First-principles data

Within r2SCAN+D4+SOC, a neutral In vacancy (site 8 of 8) in In8P3Sb5 (R3m) (48-atom cell, from the pure elements) (remark: doubtful: it includes the strain energy of another functional's geometry) is found to have a formation energy of 3.19 eV.
A neutral Y-on-In antisite defect in rhombohedral Y2InP (R-3m, No. 166) (supercell size: 28 atoms, reference: pure elements) was studied in r2SCAN, where its formation energy equals 1.89 eV.
A neutral interstitial H atom in hexagonal Mg3Pd2Ag3 (P-62m, No. 189) (supercell size: 24 atoms, reference: pure elements) was studied in HSE06 (remark: doubtful: it includes the strain energy of another functional's geometry), where its formation energy equals 0.23 eV.
Within r2SCAN, a neutral interstitial O atom in cubic Sc4As3Se (Pm-3m, No. 221) (supercell size: 32 atoms, reference: pure elements) is found to have a formation energy of -2.23 eV.
Within PET-OMAD-S (machine-learned potential), a neutral Al-on-Si antisite in La3AuAl3Si2 (P31m) (27-atom cell, from the pure elements) is found to have a formation energy of 0.64 eV.
A neutral Cu vacancy (next to 12 Cu) in Cu7Ge (Fm-3m) (32-atom cell, Ge-rich) was studied in r2SCAN+SOC, where its formation energy equals 0.86 eV.
The neutral Mg vacancy in cubic MgHfNi4 (F-43m, No. 216) (supercell size: 24 atoms, reference: pure elements) was studied in LDA (remark: doubtful: it includes the strain energy of another functional's geometry), where its formation energy equals 2.07 eV.
Within PBEsol, a neutral interstitial H atom in hexagonal HfWRuC (P-6m2, No. 187) (supercell size: 32 atoms, reference: pure elements) is found to have a formation energy of -0.63 eV.
Within BLYP, the neutral Ta vacancy in tetragonal Ti3TaRu4 (P4/mmm, No. 123) (supercell size: 32 atoms, reference: pure elements) (remark: doubtful: it includes the strain energy of another functional's geometry) is found to have a formation energy of 0.44 eV.
Within r2SCAN, a neutral interstitial B atom in rhombohedral TiRuO3 (R-3, No. 148) (supercell size: 40 atoms, reference: pure elements) is found to have a formation energy of 2.01 eV.
Within LDA, the neutral Sc vacancy (site 1 of 2) in monoclinic Sc6O5 (C2/m, No. 12) (supercell of 33 atoms, under oxygen-rich conditions) (remark: doubtful: it includes the strain energy of another functional's geometry) is found to have a formation energy of -4.20 eV.
A neutral Ga vacancy (site 4 of 6) in Ga3NPAs (P3m1) (36-atom cell, from the pure elements) was studied in r2SCAN, where its formation energy equals 2.65 eV.
Within LDA, the neutral Ni vacancy in tetragonal PdNi2S4 (I4_1/amd, No. 141) (supercell size: 28 atoms, reference: pure elements) (remark: doubtful: it includes the strain energy of another functional's geometry) is found to have a formation energy of 2.89 eV.
The neutral H vacancy (10-fold site) in rhombohedral HfSeH2 (R-3m, No. 166) (supercell size: 32 atoms, reference: pure elements) was studied in r2SCAN+rVV10, where its formation energy equals 0.72 eV.
Within r2SCAN, the neutral Hf vacancy in monoclinic ordered Hf0.5Zr0.5WC2 (C2/m, No. 12) (supercell size: 32 atoms, reference: pure elements) is found to have a formation energy of 4.26 eV.
Within r2SCAN, a neutral Al-on-N antisite defect (site 1 of 3) in monoclinic GaAlBN3 (Cc, No. 9) (supercell size: 36 atoms, reference: pure elements) is found to have a formation energy of 9.26 eV.
A neutral interstitial O atom in rhombohedral Sc2Co3Ga (R-3m, No. 166) (supercell size: 24 atoms, reference: pure elements) was studied in PBEsol, where its formation energy equals -2.73 eV.
Within rSCAN, the neutral Pb vacancy (site 1 of 2) in rhombohedral MgPb3S4 (R-3m, No. 166) (supercell size: 32 atoms, reference: pure elements) is found to have a formation energy of 2.53 eV.
A neutral As interstitial in Te3As4 (C2/m) (42-atom cell, As-rich) was studied in r2SCAN+D3(BJ) (remark: doubtful: it includes the strain energy of another functional's geometry), where its formation energy equals 1.79 eV.
Within r2SCAN, a neutral interstitial F atom in orthorhombic KNa2P (Pmmn, No. 59) (supercell size: 32 atoms, reference: pure elements) is found to have a formation energy of -4.43 eV.
Within r2SCAN, the neutral Nb vacancy (site 1 of 3) in tetragonal Nb5Ir4Zn (P4/mmm, No. 123) (supercell size: 40 atoms, reference: pure elements) is found to have a formation energy of 2.34 eV.
A neutral Pt-on-Fe antisite defect (next to 13 Fe and 1 Pt) in tetragonal Fe8Pt (I4/mmm, No. 139) (supercell of 27 atoms, under iron-rich conditions) was studied in optPBE-vdW (remark: doubtful: it includes the strain energy of another functional's geometry), where its formation energy equals 0.01 eV.
The neutral Zr vacancy in cubic ScZrRu2 (Fm-3m, No. 225) (supercell size: 32 atoms, reference: pure elements) was studied in PBEsol, where its formation energy equals 5.73 eV.
Within AM05, a neutral Sb-on-Ca antisite defect in monoclinic Ca2Pd3Sb2 (C2/m, No. 12) (supercell size: 28 atoms, reference: pure elements) (remark: doubtful: it includes the strain energy of another functional's geometry) is found to have a formation energy of 1.73 eV.